Calculated properties

Formula & Case & Theory & Remark & Result \\
\hline
Lu-doped wurtzite GaN with Lu on 4.17% of cation sites & cell and ions relaxed to zero stress, single Ga$_{46}$Lu$_{2}$N$_{48}$ SQS cell & HSE06 & this method missed its lab check & calculated band gap (counting any defect levels) 3.24 eV \\
van der Waals stack of two oppositely oriented PtSe$_{2}$ monolayers in the AbC AcB arrangement & in-plane lattice strained -4% along both axes, site letters run upward, cations lowercase and anions uppercase & rev-vdW-DF2 & not checked against measurements & calculated band gap 0.61 eV \\
HfO$_{2}$ in the tetragonal P42/nmc phase with 3.12% gadolinium and 3.12% tantalum substitution on the cation sublattice & cell and ions relaxed to zero stress, single Hf$_{30}$GdTaO$_{64}$ SQS cell & r²SCAN & not checked against measurements; the tetragonal cell has distorted in this method; 4f levels left out & calculated band gap (counting any defect levels) 4.51 eV \\
Hf-alloyed BaTiO$_{3}$ perovskite with 2 Hf on the Ti sublattice per 8 formula units & single SQS, zero stress, space group Cm & DD-PBE0 on r2SCAN+rVV10 geometries & not checked against measurements & calculated band gap 4.12 eV \\
Pca2₁ Hf$_{0.5}$Zr$_{0.5}$O$_{2}$ with 6.25% La on cation sites and 3.12% F on anion sites & fully relaxed, one Hf$_{15}$Zr$_{15}$La$_{2}$O$_{62}$F$_{2}$ SQS, uniform shift-across (SA) switching path through Pbcm, O passing through the cation planes & HSE06 on r2SCAN+rVV10 geometries & - & calculated band gap (at the transition state) 5.53 eV \\
Ga-substituted polar orthorhombic Hf$_{0.5}$Zr$_{0.5}$O$_{2}$ with Ga on 6.25% of cation sites and 1.56% of the O sites vacant to compensate it & in-plane lattice fixed to the polar phase's (111) plane at -1% biaxial strain, most stable orientation of this phase, one Hf$_{15}$Zr$_{15}$Ga$_{2}$O$_{63}$ special quasirandom structure & HSE06 on r2SCAN+rVV10 geometries & not checked against measurements & calculated band gap (counting any defect levels) 5.21 eV \\
wurtzite Al0.83Sc0.17N with In on 12.5% of the cation sites & stress-free, one quasi-random Al34Sc8In6N48 cell & HSE06 on r2SCAN+rVV10 geometries & this method missed its lab check & calculated band gap (counting any defect levels) 4.23 eV \\
Lu-doped layered hexagonal GaN (16.7% of cation sites, layers held flat) & lattice-matched in plane to wurtzite (0001), biaxially strained by +1%, one SQS supercell (Ga$_{40}$Lu$_{8}$N$_{48}$) & HSE06 on r2SCAN+rVV10 geometries & this method missed its lab check & calculated band gap (counting any defect levels) 2.76 eV \\
untwisted double-layer WS$_{2}$ with staggered AbA BcB stacking order & in-plane lattice strained -1% along both axes, site letters run upward, cations lowercase and anions uppercase & HSE06 on r2SCAN+rVV10 geometries & not checked against measurements & calculated band gap 2.14 eV \\
ZrO$_{2}$:Ce (Pca2₁, Ce on 6.25% of cation sites) & in-plane lattice fixed to the polar phase's (111) plane at 0% biaxial strain, most stable orientation of this phase, one Zr$_{30}$Ce$_{2}$O$_{64}$ special quasirandom structure & LDA & not checked against measurements & calculated band gap (counting any defect levels) 2.15 eV \\
Hf$_{0.25}$Zr$_{0.75}$O$_{2}$:Ge (Pca2₁, Ge on 3.12% of cation sites) & cell and ions relaxed to zero stress, single Zr$_{24}$Hf$_{7}$GeO$_{64}$ SQS cell & r2SCAN+rVV10 & not checked against measurements & calculated band gap (counting any defect levels) 4.36 eV \\
polar orthorhombic (Pca2_1) HfO$_{2}$, La on 12.5% of cation sites, Ce on 6.25% of cation sites, compensating O vacancies on 3.12% of O sites & σ = 0, Hf$_{26}$La$_{4}$Ce$_{2}$O$_{62}$ SQS (one configuration), lowest path found for P reversal of 32 f.u., no constraint on the path & HSE06 on r2SCAN+rVV10 geometries & the polar phase is strongly distorted & calculated band gap (at the transition state) 3.52 eV \\
zinc blende AlN with Mg on 25% of the cation sites and Zr on 25% of the cation sites & stress-free, one quasi-random Al24Mg12Zr12N48 cell & HSE06 on r2SCAN+rVV10 geometries & this method missed its lab check & calculated band gap (counting any defect levels) 2.48 eV \\
monoclinic polymorph of ZrO$_{2}$ (space group P21/c) & polar-phase (011) in-plane lattice, ε$_{∥}$ = +3%, this phase in its lowest-energy epitaxial orientation & PBEsol & not checked against measurements & calculated band gap 3.75 eV \\
Sc-doped anatase TiO$_{2}$ (3 Sc substituting for Ti and 1 interstitial Sc per 16 formula units) & most stable arrangement identified, P1 cell fully relaxed at 0 GPa & HSE06 on r2SCAN+rVV10 geometries & not checked against measurements & calculated band gap 3.70 eV \\
Zn/Zr co-substituted wurtzite GaN with cation-site fractions of 16.7% Zn and 16.7% Zr & σ = 0, Ga$_{32}$Zn$_{8}$Zr$_{8}$N$_{48}$ SQS (one configuration), lowest path found for P reversal of 48 f.u., no constraint on the path & HSE06 on r2SCAN+rVV10 geometries & - & calculated band gap (at the transition state) 2.64 eV \\